r²SCAN-D4//ωB97X-D3(BJ) predicts that the gas-phase oxidative addition CoCp(CO) + CH3OH → CoH(CH3O)Cp(CO) (remark: the same calculation in ωB97M-V missed its lab check on transition metals' reaction enthalpies) has a molar reaction enthalpy Δ$_{r}$H at T = 298 K of -6.4 kJ mol⁻¹.
r²SCAN-D4//ωB97X-D3(BJ) predicts that the gas-phase reaction Ru(cyclo[CHCHCHCHN])(EtCp) + SiF(OSiH3)3 → Ru(EtCp)F + Si(OSiH3)3(cyclo[NCHCHCHCH]) (second reactant: a molecular model of a fluoride; surface modeled: silica) (remark: not checked against measurements) has a molar reaction enthalpy Δ$_{r}$H at T = 298 K of 224.2 kJ mol⁻¹.